Computed values

Calculations on BaAg (space group #62) with phonons alone in r2SCAN, at 300 K yield a mean free path of electrons at 300 K in r2SCAN, with any correction for spin-orbit coupling of 6.0 nm and a phonon-limited resistivity at 300 K in r2SCAN, with any correction for spin-orbit coupling of 51.80 μΩ cm.